DFT results

TbNiAl2 (Cmcm) by r2SCAN => heat of formation -0.68 eV atom⁻¹
VYBa2O6 (Cmc21, no. 36) by r2SCAN => calculated Eg (direct) 2.84 eV
Ce2PTe (R-3m) by PBE => D_calc 6.47 g/cm3, energy relative to competing phases -35 meV/atom, E_coh per atom 5.15 eV atom⁻¹, DOS at the Fermi level 2.75 per eV per atom
alpha-NaS (P-62m, no. 189) by HSE06 => calculated Eg (direct) 2.88 eV, D_calc 2.02 g/cm3, energy relative to competing phases -15 meV/atom [observed: density 2.01 g/cm³ (α, Na2O2 type)]
Be2Co2Ce (I4/mmm, no. 139) by PBE => heat of formation -0.19 eV atom⁻¹
TaAuCs2Se4 (Fddd, no. 70) by PBE => heat of formation -0.95 eV atom⁻¹
BaSeF (C2/m, no. 12) by r2SCAN+rVV10 => heat of formation -2.95 eV atom⁻¹
AcNpO4 (C2/c) by r2SCAN => D_calc 9.30 g/cm3, energy relative to competing phases -32 meV/atom, E_coh per atom 6.76 eV atom⁻¹